Calculated properties

VSnS2Se2 in Pm (P = 6 GPa) was studied in PBEsol+DMFT, where its largest lasting moment of a d shell in the paramagnet equals 0.892 μB, its largest instantaneous moment of a d shell equals 1.969 μB and its mass enhancement of the quasiparticles equals 1.753.
AlYPd2 in P4/mmm was studied in r2SCAN (remark: doubtful), where its density of states within about 0.2 eV of the Fermi level equals 0.454 states/eV per atom and its mean Fermi velocity equals 5.862 10⁵ m/s.
Ba2CdWO6 in I4/m (at 6 GPa) was studied in PBEsol, where its static dielectric constant equals 23.9.
Zr2S2SeTe in P3m1 was studied in r2SCAN+rVV10, where its density of states within about 0.2 eV of the Fermi level equals 0.174 states/eV per atom.
Within HLE16, NaAlAsH in P63mc (at 12 GPa) is found to have a mean electronic relative permittivity of 5.654, a long-wavelength refractive index (mean over directions) of 2.378 and a birefringence (extraordinary less ordinary index) of -0.431.
SrNiTeO6 in P312 (+3.6% equibiaxial strain in (0001), other strain components zero) was studied in r2SCAN+rVV10, where its energy relative to the unstrained cell equals 34.11 meV/atom and its mean in-plane stress, positive in tension equals 10.80 GPa.
Within SevenNet-0 (machine-learned potential), AlAsO4 in Cmmm (remark: without LO-TO splitting) is found to have a highest zone-center phonon of 839 cm⁻¹.
Within OFR2, Mg2CdZnS4 in Amm2 is found to have a formation energy of -1.15 eV per atom.
Within rVV10, WMo3Te8 in Imm2 (+3% biaxial strain in the (010) plane, other dimensions held) is found to have a lowest optical phonon at the zone centre (negative if imaginary) of 19.08 cm⁻¹.
AlNbO4 in P2/c (-1% (100) biaxial strain) was studied in evGW0@r2SCAN, where its computed smallest direct gap equals 5.404 eV.
BaAg4Sb2 in R-3m (with the lattice vectors of SrAg4Sb2) was studied in PBEsol, where its density of states within about 0.2 eV of the Fermi level equals 0.175 states/eV per atom.
RbSnS2F in P21/m was studied in r2SCAN, where its mean distance from the S site to its first shell of neighbours equals 2.567 Å.
Within SCAN, KRbMg2Ag2Te4 in C222 is found to have a formation energy of -0.86 eV per atom.
D019 La3Al was studied in AM05, where its density of states within about 0.2 eV of the Fermi level equals 1.139 states/eV per atom.
Within PET-OMat-S (machine-learned potential), SrCoIn2 in Cmcm is found to have a bulk modulus of 47 GPa.
ordered In1.5Al0.5S3 in Cm was studied in r2SCAN+D3(BJ), where its lowest optical phonon at the zone centre (negative if imaginary) equals -36.39 cm⁻¹.